Calculated properties

compound; symmetry; theory; result
C17H18N2S2; P-1; DFT-HSE06; theoretical band gap 4.2 eV
YMgRhIn3; Pmma; DFT-r2SCAN; "interband ε2 (0.5 eV) 25; interband ε2 (0.75 eV) 23; interband ε2 (1 eV) 16; interband ε2 (1.25 eV) 29; interband ε2 (1.5 eV) 32; interband ε2 (2 eV) 30"
Ag3Al6Ga2; R-3m; DFT-r2SCAN; "colour CIELAB (L*) 94; colour CIELAB (a*) 0.00; colour CIELAB (b*) 0.00; colour CIELAB (C*) 0.00"
Cu2InPt6; P42/mnm; DFT-r2SCAN; "mean Bader charge (Pt) -0.30 e; mean Bader charge (Cu) 0.39 e; mean Bader charge (In) 1.04 e"
NbWO4; Cmmm; r2SCAN+U; volume 12 Å³/atom
Mo2Nb5W5; C2/m; DFT-r2SCAN; "states at the Fermi level per eV per atom of its element (Nb 4d) 0.45; states at the Fermi level per eV per atom of its element (W 5d) 0.34; states at the Fermi level per eV per atom of its element (Mo 4d) 0.36"
Mn2FeNi; P4mm; DFT-r2SCAN; "unscreened plasma energy of free electrons 3.07 eV; least unscreened plasma energy over polarisations 1.37 eV; lowest plasmon 12.54 eV; plasmonic quality −ε1/ε2 at 633 nm 0.36; sunlight absorbed by an opaque piece 37 %; daylight through a 10 nm film 22 %"
B8Cr2ScY; Pmc21; DFT-r2SCAN; "plasma frequency 0.76 eV; rms Fermi velocity 2.34 ×10⁵ m/s; resistivity times mean free path 208 ×10⁻¹⁶ Ω m²; lowest plasma frequency 0.64 eV; highest plasma frequency 0.81 eV; resistivity times mean free path along best axis 178 ×10⁻¹⁶ Ω m²"
CrNiAs2; Pnnm; DFT-r2SCAN; density 6.98 g/cm³
VPd2Au5; Pbam; DFT-HSE06; theoretical band gap 0.0 eV
C18H34B2FeN2; P-1; r2SCAN+rVV10; "nearest neighbours (H–C) 1.08 Å; nearest neighbours (H–B) 1.22 Å; nearest neighbours (C–C) 1.43 Å; nearest neighbours (N–C) 1.48 Å; nearest neighbours (Fe–C) 2.03 Å"
CrFeSb4; P2/m; DFT-r2SCAN; energy of formation 0.0 eV/atom
Br6MgMnPb; P-31c; DFT-HSE06; "theoretical least direct gap 4.02 eV; theoretical band gap with spin-orbit coupling 3.13 eV"
BrClF2Sr2; P4mm; DFT-r2SCAN; "nearest neighbours (Sr–F) 2.48 Å; nearest neighbours (Sr–Cl) 3.13 Å; nearest neighbours (Sr–Br) 3.20 Å"
sodium trisilicate; P21/c; DFT-r2SCAN; "nearest neighbours (Si–O) 1.56 Å; nearest neighbours (Na–O) 2.23 Å"
BiGeSr4; C2/c; DFT-HSE06; theoretical band gap 0.0 eV
LuPd2Si2; I4/mmm; DFT-r2SCAN; "nearest neighbours (Si–Si) 2.29 Å; nearest neighbours (Pd–Si) 2.44 Å; nearest neighbours (Lu–Si) 3.10 Å"
AuVS2; P63/mmc; DFT-r2SCAN; "theoretical least direct gap 0.41 eV; theoretical band gap with spin-orbit coupling 0.18 eV"
Mg2Ni2O6Rh; C2/m; r2SCAN+U; net moment 0.3 μB/atom
BaK2Sb2Sn; Pmc21; r2SCAN+rVV10; theoretical least direct gap with spin-orbit coupling 0.32 eV
LiNaPbSe2; C2/m; r2SCAN+rVV10; "electrons per atom (filled shells, Pb 6s) 1.9; band centre from the valence band top (filled shells, Pb 6s) -7.12 eV; electrons per atom (filled shells, Pb 6p) 1.7; electrons per atom (filled shells, Se 4p) 5.0; band centre from the valence band top (filled shells, Se 4p) -1.65 eV"
LaPS4; P21/m; r2SCAN+rVV10; "field gradient Vzz (La) -9.52 ×10²¹ V/m²; field gradient's asymmetry (La) 0.56; quadrupole coupling size (La) 47.4 MHz; highest NQR line (La) 9.83 MHz; field gradient Vzz (P) -0.91 ×10²¹ V/m²; field gradient's asymmetry (P) 0.47"
Pd3Cu2Au8; P2/m; DFT-r2SCAN; "states at the Fermi level per eV per atom of its element (Pd 4d) 0.42; states at the Fermi level per eV per atom of its element (Cu 3d) 0.097; states at the Fermi level per eV per atom of its element (Au 5d) 0.084"
CdCl6CsY; P312; r2SCAN+rVV10; volume 34 Å³/atom
Al3GeIrSnY3; P-6; DFT-r2SCAN; "shear modulus 67.3 GPa; Young's modulus 163 GPa; Poisson ratio 0.21; density 6.51 g/cm³; hydrostatic bulk modulus 93.7 GPa; universal anisotropy index 0.40"
Pt2ScY; Amm2; DFT-r2SCAN; "interband ε2 (0.5 eV) 59; interband ε2 (0.75 eV) 39; interband ε2 (1 eV) 18; interband ε2 (1.25 eV) 17; interband ε2 (1.5 eV) 13; interband ε2 (2 eV) 18"
Sc2VRu3; Cmmm; DFT-r2SCAN; "elastic constant (C44) 69.5 GPa; elastic constant (C55) 69.9 GPa; elastic constant (C66) 122 GPa"
AgCu7; Cmmm; DFT-r2SCAN; "shear modulus 46.0 GPa; Young's modulus 125 GPa; Poisson ratio 0.36; density 9.40 g/cm³; hydrostatic bulk modulus 152 GPa; universal anisotropy index 2.8"
La4FeSb2Se10; Pbcm; r2SCAN+rVV10; "nearest neighbours (Fe–Se) 2.40 Å; nearest neighbours (Sb–Se) 2.61 Å; nearest neighbours (La–Se) 3.03 Å"
Hf3NbV8; R3m; DFT-r2SCAN; "elastic constant (C11) 129 GPa; elastic constant (C12) 119 GPa; elastic constant (C13) 99.5 GPa; elastic constant (C33) 154 GPa; elastic constant (C44) 2.2 GPa; elastic constant (C14) 3.3 GPa"
CoGe2O6Zn; P21/c; r2SCAN+U; volume 12 Å³/atom
Ag4Al3InSr2; P-4m2; DFT-r2SCAN; "states at the Fermi level per eV per atom of its element (Sr 4d) 0.58; states at the Fermi level per eV per atom of its element (Ag 4d) 0.064; states at the Fermi level per eV per atom of its element (In 5s) 0.045; states at the Fermi level per eV per atom of its element (In 5p) 0.52; states at the Fermi level per eV per atom of its element (Al 3p) 0.66"